First-principles data

We ran DFT (r2SCAN) on CrFe5Al6 [Cmmm, #65] and found that its bulk modulus is 120 GPa.
When Fe2CoAuN [P4/mmm, #123] is calculated with DFT (r2SCAN), the sizes of spin moments (with spin-orbit coupling, Fe) is 2.65 μB, the sizes of spin moments (with spin-orbit coupling, Co) is 1.58 μB and the net spin moment (with spin-orbit coupling) is 7.21 μB per formula unit.
When AgPb2PaS5 [Cmc2_1, #36] is calculated with r²SCAN+rVV10, the energy above hull is 4 meV/atom, the cohesive energy is 4.53 eV/atom, the density is 6.80 g/cm³ and the formation energy with spin-orbit coupling is -0.965 eV/atom.
When SrBePF [P4/nmm] is calculated with DFT (r2SCAN), the hole mass (in the ab plane) is 0.36 m_e.
We ran r²SCAN + SOC on Pb5ZrTi4O15 [Cmm2] and found that its valence spin splitting is 13 meV, its valence spin splitting coefficient α is 0.40 eV Å, its conduction spin splitting is 0.00 meV and its conduction spin splitting coefficient α is 0.06 eV Å.
When Mg2PtZn [Pmmn, #59] is calculated with DFT (r2SCAN), the width of hyperbolic range is 0.00 eV and the mean interband ε2 from 800 to 2500 nm is 32.
When Sc2S3 (discandium trisulfide) [P-1, #2] is calculated with DFT (r2SCAN), the elastic constant (C44) is 39.2 GPa, the elastic constant (C55) is 39.2 GPa, the elastic constant (C66) is 46.0 GPa, the elastic constant (C14) is 0.9 GPa, the elastic constant (C15) is -3.1 GPa and the elastic constant (C16) is 1.6 GPa.
When Am2OI3 [C2/m, #12] is calculated with r²SCAN+rVV10, the electrons per atom (filled shells, Am 6d) is 1.3, the band centre from the Fermi level (filled shells, Am 6d) is -3.64 eV, the electrons per atom (filled shells, Am 5f) is 6.6, the band centre from the Fermi level (filled shells, Am 5f) is -0.66 eV, the electrons per atom (filled shells, O 2p) is 4.7 and the band centre from the Fermi level (filled shells, O 2p) is -4.35 eV.
We ran DFT (r2SCAN) on CaMgTi2O6 [C2/c, #15] and found that its elastic constant (C44) is 40.9 GPa, its elastic constant (C55) is 21.3 GPa, its elastic constant (C66) is 41.3 GPa, its elastic constant (C15) is 33.1 GPa, its elastic constant (C25) is 14.4 GPa and its elastic constant (C35) is 10.7 GPa.
We ran DFT (r2SCAN) on Zr3InS [Cmcm, #63] and found that its mean Bader charge (Zr) is 1.12 e, its mean Bader charge (In) is -1.53 e and its mean Bader charge (S) is -1.83 e.
We ran DFT (r2SCAN) on BaAgAu2In [I-4m2] and found that its absorption of a small sphere in water (400 to 700 nm) is 31 μm²/μm³ and its absorption of a small sphere in water (700 to 1350 nm) is 5.0 μm²/μm³.
We ran r²SCAN+rVV10 on K3Ag2CdCl9 [P-3m1, #164] and found that its permittivity at 633 nm (ε1) is 0.03 and its permittivity at 633 nm (ε2) is 0.54.